{"compound": "a-InGaO (In:Ga = 1:1)", "system": "O atom (bonded to 1 In and 2 Ga; 3.74 Å from the defect) at interstitial H (charge -1; as a hydroxyl; nearest metals Ga at 2.5 Å, Ga at 2.5 Å, Ga at 2.5 Å, In at 2.5 Å and Ga at 3.1 Å)", "method": "r²SCAN", "remark": "such values missed their lab check; a learned potential made the glass; metals trap two of the electrons, and in HSE06 such forms are almost never as stable as charge +1; includes a lasting rearrangement of the glass", "¹⁷O C_Q [MHz]": 5.98, "η (EFG)": 0.54}